Relaxed structures from a DFT study of these cases:
- an O vacancy with added 2 F near the interface of amorphous HfO2 on monolayer WS2
- an O vacancy near the interface of amorphous HfO2 on monolayer WS2

They can include metastable forms and reference structures, such as a clean host or a free molecule. Learned potentials proposed many of the starting structures, and made any amorphous part.

A periodic cell (F2H8Hf46O95S32W16), relaxed in r2SCAN+rVV10:
199
Lattice="12.6808 0 0 0 10.9819 0 0 0 19.6542" pbc="T T T"
S 1.569 1.733 1.424
S 11.068 1.733 1.444
S 12.641 4.462 1.427
S 1.565 7.207 1.427
S 11.058 7.187 1.41
S 3.164 9.973 1.421
S 9.485 9.976 1.412
S 12.677 9.973 1.389
S 4.724 1.739 1.465
S 7.875 1.729 1.452
S 9.479 4.44 1.473
S 3.164 4.486 1.468
S 6.311 4.458 1.482
S 4.722 7.225 1.482
S 7.874 7.192 1.454
S 6.318 9.985 1.462
W 11.091 9.041 2.944
W 3.136 0.814 3.008
W 6.305 0.815 3.033
W 9.476 0.81 2.99
W 12.662 0.807 2.986
W 7.893 3.547 3.034
W 1.554 3.57 2.989
W 4.726 3.555 3.042
W 11.072 3.55 3.026
W 3.14 6.309 3.028
W 6.304 6.296 3.038
W 9.475 6.291 3
W 12.654 6.297 2.986
W 1.569 9.046 2.97
W 7.899 9.04 2.991
W 4.736 9.052 3.008
S 1.539 1.762 4.529
S 11.063 7.226 4.52
S 3.148 9.945 4.541
S 9.514 9.933 4.502
S 12.671 9.946 4.52
S 4.705 1.716 4.6
S 7.901 1.712 4.589
S 11.057 1.693 4.572
S 3.129 4.477 4.593
S 6.311 4.47 4.607
S 9.487 4.473 4.59
S 12.659 4.482 4.569
S 1.544 7.231 4.563
S 4.723 7.23 4.598
S 7.904 7.222 4.576
S 6.324 9.953 4.583
F 2.067 0.313 6.531
H 8.977 10.038 6.713
H 11.29 7.381 6.91
H 8.989 3.327 7.208
O 11.834 10.552 7.316
F 2.731 2.441 7.41
H 6.244 5.361 7.426
O 12.119 7.427 7.402
O 9.088 10.713 7.39
O 12.052 2.484 7.467
Hf 10.686 1.114 7.598
O 6.675 6.222 7.559
O 3.582 6.465 7.633
O 1.479 4.68 7.686
O 5.275 3.778 7.811
O 4.235 9.621 7.881
O 8.913 2.713 7.958
Hf 3.019 0.32 8.236
O 5.078 0.969 8.241
O 1.858 9.496 8.182
Hf 3.528 4.596 8.29
O 10.91 4.888 8.379
Hf 0.964 2.849 8.543
O 7.49 8.883 8.51
Hf 12.583 9.188 8.469
Hf 12.674 5.748 8.609
Hf 6.512 2.485 8.688
Hf 3.21 8.019 8.741
Hf 5.901 10.106 8.884
O 1.099 0.985 9.229
O 1.252 7.307 9.194
O 7.418 0.588 9.275
Hf 7.131 6.945 9.289
Hf 9.026 9.963 9.44
O 10.419 0.626 9.481
O 9.035 6.329 9.476
O 10.622 8.741 9.452
O 7.398 4.291 9.579
O 5.238 7.951 9.647
O 2.87 3.137 9.701
Hf 9.521 4.298 9.658
O 0.459 4.162 9.978
O 3.647 5.478 10.174
O 3.111 10.969 10.303
O 0.357 9.596 10.431
O 12.066 6.444 10.499
O 5.859 2.443 10.55
O 11.034 3.1 10.643
O 5.739 10.459 10.819
O 3.006 8.151 10.877
O 8.358 8.452 10.887
Hf 10.117 7.254 10.996
O 8.478 2.556 11.056
O 6.473 6.118 11.14
Hf 1.145 0.406 11.191
Hf 0.801 7.809 11.236
O 8.804 10.839 11.345
Hf 10.245 1.465 11.374
Hf 4.581 6.818 11.389
Hf 7.025 0.976 11.466
Hf 2.871 3.941 11.521
O 10.145 5.237 11.45
Hf 6.783 4.063 11.588
Hf 12.082 4.599 11.727
Hf 3.972 10.045 11.866
O 1.427 5.368 12.008
O 1.724 2.208 12.122
O 11.996 0.669 12.228
O 11.554 8.162 12.182
O 4.82 4.237 12.314
O 5.212 8.491 12.526
O 2.015 10.173 12.534
Hf 8.183 9.209 12.803
O 9.198 7.307 13.037
O 4.48 0.505 13.066
O 6.771 2.354 13.073
O 8.114 4.591 13.083
O 1.429 7.805 13.099
O 3.686 6.473 13.233
O 7.082 10.803 13.231
O 9.743 1.61 13.346
O 12.224 3.48 13.422
O 9.886 9.745 13.56
O 2.72 3.936 13.726
O 12.109 6.052 13.683
Hf 1.721 5.994 14.052
Hf 10.984 7.861 14.108
Hf 11.12 0.274 14.183
Hf 1.262 2.499 14.177
Hf 8.463 2.932 14.324
O 5.954 5.89 14.256
Hf 7.989 6.204 14.44
Hf 4.982 7.698 14.391
Hf 1.545 9.372 14.431
Hf 5.814 0.802 14.48
Hf 4.576 4.403 14.506
O 7.135 8.244 14.452
O 12.186 9.499 14.606
O 1.654 0.46 14.715
O 3.495 9.019 14.889
O 4.718 2.425 15.165
Hf 11.491 4.696 15.225
O 9.928 6.091 15.18
O 12.379 1.675 15.392
O 0.869 4.48 15.364
O 1.314 7.45 15.437
O 10.112 3.188 15.51
O 3.346 5.708 15.549
O 7.451 1.707 15.571
O 7.743 4.446 15.555
O 5.644 10.209 15.708
O 10.122 0.455 15.856
O 9.847 8.639 15.925
O 2.201 2.514 16.147
O 11.922 6.481 16.445
O 5.187 7.718 16.416
O 7.788 6.851 16.522
O 5.224 4.417 16.647
Hf 7.032 8.815 16.639
O 1.585 9.591 16.696
Hf 1.22 0.642 16.765
Hf 3.84 9.428 16.903
Hf 11.157 2.012 17.083
Hf 4.17 2.379 17.135
Hf 10.106 7.043 17.148
O 11.759 4.015 17.208
O 8.013 10.454 17.214
O 3.284 0.453 17.345
Hf 1.163 3.907 17.334
Hf 0.765 7.653 17.302
Hf 7.137 4.995 17.371
Hf 10.193 10.11 17.415
O 12.008 0.049 17.459
Hf 7.686 1.485 17.538
Hf 3.734 5.901 17.505
O 1.557 5.843 17.91
O 3.007 7.83 17.856
O 5.745 1.497 17.951
O 11.544 8.394 17.974
O 0.482 2.139 18.054
O 3.181 3.906 18.099
O 9.685 1.2 18.238
O 7.778 3.367 18.184
O 5.598 9.341 18.197
O 9.106 5.592 18.261
O 8.89 8.44 18.302
O 5.605 6.021 18.55
H 5.8 10.195 18.606
H 9.488 4.805 18.665
H 5.752 6.843 19.035
H 8.73 8.209 19.224

A periodic cell (F2H8Hf46O95S32W16), relaxed in HSE06+D3(BJ):
199
Lattice="12.6808 0 0 0 10.9819 0 0 0 19.6542" pbc="T T T"
S 1.219 1.287 1.526
S 4.371 1.294 1.504
S 7.552 1.289 1.472
S 10.753 1.293 1.523
S 2.792 4.03 1.528
S 5.962 4.039 1.497
S 9.157 4.035 1.498
S 12.332 4.032 1.507
S 1.227 6.783 1.506
S 4.373 6.785 1.532
S 7.556 6.781 1.501
S 10.743 6.779 1.494
S 2.812 9.534 1.511
S 5.966 9.515 1.516
S 9.152 9.531 1.524
S 12.334 9.546 1.501
W 5.969 0.373 3.038
W 9.133 0.385 3.035
W 7.556 3.119 3.029
W 9.146 5.871 3.042
W 10.756 8.609 3.042
W 2.804 0.375 3.072
W 12.326 0.37 3.083
W 1.22 3.116 3.082
W 4.389 3.121 3.062
W 10.736 3.134 3.056
W 2.801 5.863 3.07
W 5.976 5.864 3.059
W 12.324 5.867 3.052
W 1.227 8.611 3.054
W 4.388 8.614 3.073
W 7.553 8.604 3.054
S 1.227 1.283 4.633
S 4.401 1.288 4.608
S 7.544 1.286 4.571
S 10.694 1.296 4.592
S 2.812 4.039 4.623
S 5.986 4.03 4.599
S 9.135 4.043 4.59
S 12.313 4.053 4.611
S 1.222 6.782 4.611
S 4.392 6.776 4.622
S 7.567 6.781 4.6
S 10.73 6.781 4.593
S 2.802 9.521 4.62
S 5.981 9.534 4.614
S 9.156 9.516 4.566
S 12.331 9.511 4.602
H 8.266 3.214 6.836
H 9.099 9.963 6.761
F 12.159 2.197 6.934
H 11.552 7.411 6.89
O 11.551 10.728 7.174
F 2.853 2.424 7.274
O 8.031 2.408 7.308
H 6.013 5.47 7.398
O 12.34 7.645 7.387
O 8.9 10.668 7.384
Hf 10.275 1.232 7.486
O 6.586 6.255 7.455
O 1.214 4.438 7.667
O 5.064 4.027 7.866
O 4.156 9.911 7.901
O 1.77 10.127 7.981
O 2.741 6.49 8.086
O 5.1 1.127 8.271
O 10.382 3.031 8.346
Hf 12.495 9.558 8.389
Hf 2.992 0.775 8.453
Hf 6.358 2.692 8.536
Hf 3.191 4.389 8.491
O 7.482 8.865 8.623
Hf 12.535 3.265 8.692
O 11.483 5.164 8.666
Hf 0.532 6.157 8.712
Hf 3.079 8.372 8.695
Hf 5.91 10.166 8.825
O 0.977 1.595 9.246
Hf 7.168 6.861 9.193
O 7.432 0.552 9.331
O 1.136 8.056 9.269
O 10.372 0.661 9.419
O 9.154 6.465 9.395
O 5.152 7.964 9.427
O 10.698 8.824 9.403
O 7.538 4.481 9.467
Hf 9.036 10.004 9.486
Hf 9.688 4.451 9.651
O 3.274 2.946 9.854
O 0.953 4.487 10.059
O 3.677 5.43 10.316
O 0.204 10.128 10.322
O 3.011 0.24 10.363
O 6.093 2.578 10.52
O 11.544 3.156 10.636
O 12.435 6.708 10.672
O 5.591 10.565 10.73
O 3.052 8.414 10.768
Hf 10.315 7.364 10.935
O 8.807 2.916 10.965
O 8.558 8.557 10.951
Hf 1.095 0.804 11.12
O 6.448 6.208 11.053
Hf 4.566 6.998 11.234
Hf 10.332 1.628 11.292
Hf 0.794 8.443 11.312
O 8.875 0.02 11.37
Hf 7.011 0.972 11.365
O 10.404 5.363 11.357
Hf 6.949 4.164 11.546
Hf 3.122 3.926 11.644
Hf 12.402 4.811 11.758
Hf 3.923 10.229 11.919
O 1.821 2.357 12.234
O 1.645 5.276 12.249
O 11.587 8.466 12.176
O 12.04 0.874 12.252
O 5.064 4.169 12.434
O 1.857 10.255 12.41
O 5.151 8.634 12.46
Hf 8.345 9.328 12.824
O 4.523 0.703 13.037
O 7.026 2.371 12.976
O 8.239 4.725 13.062
O 3.841 6.531 13.142
O 9.356 7.418 13.054
O 1.575 7.915 13.06
O 7.023 10.785 13.098
O 9.852 1.756 13.277
O 12.344 3.65 13.48
O 9.968 9.918 13.638
O 12.214 6.228 13.676
O 2.965 3.967 13.848
Hf 1.921 6.135 14.067
Hf 11.094 8.001 14.123
Hf 11.226 0.45 14.156
Hf 1.389 2.662 14.234
O 6.102 6.033 14.245
Hf 8.608 3.053 14.289
Hf 5.072 7.787 14.31
Hf 5.954 0.931 14.414
Hf 8.125 6.329 14.439
O 7.24 8.361 14.408
Hf 1.625 9.502 14.425
Hf 4.779 4.502 14.538
O 12.289 9.665 14.572
O 1.787 0.579 14.717
O 3.603 9.163 14.806
O 4.905 2.52 15.215
Hf 11.639 4.827 15.201
O 10.06 6.21 15.208
O 12.515 1.79 15.414
O 1.035 4.622 15.38
O 1.386 7.608 15.416
O 7.585 1.808 15.515
O 10.247 3.313 15.482
O 7.849 4.564 15.533
O 3.55 5.928 15.513
O 5.763 10.374 15.66
O 10.247 0.609 15.852
O 10.043 8.734 15.917
O 2.326 2.619 16.192
O 5.29 7.892 16.352
O 12.062 6.567 16.489
O 7.905 6.991 16.514
Hf 7.107 8.949 16.585
O 5.355 4.553 16.661
O 1.707 9.715 16.677
Hf 1.341 0.761 16.769
Hf 3.947 9.549 16.843
Hf 11.281 2.13 17.08
Hf 4.305 2.471 17.154
O 11.897 4.114 17.188
Hf 10.256 7.149 17.169
O 8.144 10.553 17.159
Hf 0.894 7.765 17.297
O 3.406 0.564 17.351
Hf 1.292 4.021 17.352
Hf 7.274 5.117 17.358
Hf 10.324 10.227 17.372
O 12.126 0.171 17.467
Hf 7.814 1.587 17.493
Hf 3.869 6.03 17.495
O 3.134 7.959 17.827
O 1.712 5.962 17.902
O 5.883 1.592 17.969
O 11.697 8.497 17.985
O 0.607 2.254 18.072
O 7.89 3.468 18.14
O 3.325 4.038 18.087
O 5.697 9.537 18.135
O 9.787 1.309 18.224
O 9.228 5.696 18.271
O 9.068 8.566 18.289
O 5.743 6.161 18.538
H 5.869 10.433 18.456
H 9.593 4.898 18.66
H 5.918 6.944 19.064
H 8.973 8.488 19.239
